Computed values

PdNiIn3 (space group P3m1), (11-20) surface, 6.7 Å film | revPBE (remark: doubtful) | near-Fermi-level density of states (DOS, window half-width ≈ 0.2 eV) 0.541 states/eV per atom
pyrite-type PdSb₂, (001) surface plane, 9.8 Å slab | GGA-PBE | near-Fermi-level density of states (DOS, window half-width ≈ 0.2 eV) 0.426 states/eV per atom
Bh CoPt, (112̄0) surface plane, 5.4 Å slab | DFT-LDA | near-Fermi-level density of states (DOS, window half-width ≈ 0.2 eV) 1.577 states/eV per atom | spin polarisation of the electronic states near the Fermi level -67.85 % | maximum site-projected spin moment 1.926 Bohr magnetons
tetragonal Ti₂VN₃ (titanium vanadium nitride) (space group I4/mmm, #139), (001) surface plane, 6.3 Å slab | GGA-PBEsol | near-Fermi-level density of states (DOS, window half-width ≈ 0.2 eV) 0.524 states/eV per atom